Simulation summary

The reaction NH3(g) → NH2* + H* (dissociative adsorption; NH2 goes to the In atom and H to the P atom) at two bonded surface atoms (bare In and bare P) on adsorbate-free InP(110) (simulation cell of area 1.47 nm²) was studied in r2SCAN+rVV10 (remark: charges from the smooth valence density), where its combined Bader charge of the gas-phase-derived atoms in the adsorbed product state equals -0.95 e.

The etch step (*O)3SiF + H2O(g) → (*O)2SiF(OH) + *OH (H2O breaking the Si-O back bond; biaxially strained by +4%) on α-cristobalite SiO2(101) at a single-silanol coverage of 4.9 groups/nm² (in-plane cell area of 1.76 nm²) was studied in r2SCAN+rVV10 (remark: the reference surface relaxed to a lower form; charges from the smooth valence density), where its overall Bader (AIM) charge on the atoms of gas-phase origin at the TS geometry equals -0.04 e and its total QTAIM charge of the gas-derived atoms with the reaction products adsorbed equals -0.11 e.

The reaction BCl3 → BCl2* + Cl* (dissociative adsorption) on bare β-Si3N4(0001) (1.50 nm² cell) was studied in r2SCAN+rVV10 (remark: charges from the smooth valence density), where its combined Bader charge of the gas-phase-derived atoms in the adsorbed product state equals 0.02 e.

Within r2SCAN+rVV10, the reaction N2H4 → NHNH2* + H* (dissociative adsorption) on bare m-ZrO2(-111) (simulation cell of area 1.33 nm²) (remark: charges from the smooth valence density) is found to have a Bader charge summed over the atoms from the gas phase, transition state of 0.12 e and a combined Bader charge of the gas-phase-derived atoms in the adsorbed product state of 0.16 e.

The reaction AlMe3 → AlMe2* + Me* (dissociative adsorption) on bare GaN(10-10) (simulation cell of area 0.99 nm²) was studied in r2SCAN+rVV10 (remark: charges from the smooth valence density), where its combined Bader charge of the gas-phase-derived atoms in the adsorbed product state equals 0.34 e.

The reaction MeOH → OMe* + H* (dissociative adsorption) on bare m-HfO2(-111) (simulation cell of area 1.31 nm²) was studied in r2SCAN+rVV10 (remark: charges from the smooth valence density), where its Bader charge summed over the atoms from the gas phase, transition state equals -0.02 e and its combined Bader charge of the gas-phase-derived atoms in the adsorbed product state equals 0.03 e.

The etch step CHF3(g) → CF2 (near the surface, with no covalent bond to it) + F (on 1 Al) + H (on 1 O) (CHF3 breaking its C-F bond) on bare amorphous Al2O3 (1.11 nm² cell) was studied in r2SCAN+rVV10 (remark: one patch of a glass that a learned potential made; other bonds change too; charges from the smooth valence density), where its overall Bader (AIM) charge on the atoms of gas-phase origin at the TS geometry equals -0.13 e.

Within r2SCAN+rVV10, the etch step *AlF + HF(g) → *AlF-F + H (on 1 N) (HF splitting its H-F bond) on AlN(0001) with 3/4 ML F, relative to top-layer Al (at a site with one Al that starts bonded to F at 1.67, N at 1.91, N at 1.93 and N at 1.93 Å, 1.00 nm² cell) (remark: the polar slab has an unscreened field; the saddle covers only a later part of the step; charges from the smooth valence density) is found to have an overall Bader (AIM) charge on the atoms of gas-phase origin at the TS geometry of -0.15 e.

The etch step CF3I(g) → CF3 (on 1 O) + I (on 2 Ga), with the surface's Ga-O formed, and Ga-O and Ga-O parted (CF3I breaking its C-I bond) on clean (010)-oriented β-Ga2O3 surface (in-plane cell area of 1.37 nm²) was studied in r2SCAN+rVV10 (remark: the surface is metastable, as it has a lower form; charges from the smooth valence density), where its overall Bader (AIM) charge on the atoms of gas-phase origin at the TS geometry equals 0.17 e and its total QTAIM charge of the gas-derived atoms with the reaction products adsorbed equals 0.27 e.

The reaction Si2Cl6 → SiCl3* + SiCl3* (dissociative adsorption; SiCl3 = trichlorosilyl) on bare amorphous InGaZnO4 (1.16 nm² cell) was studied in r2SCAN+rVV10 (remark: one patch of a glass that a learned potential made; charges from the smooth valence density), where its combined Bader charge of the gas-phase-derived atoms in the adsorbed product state equals 0.56 e.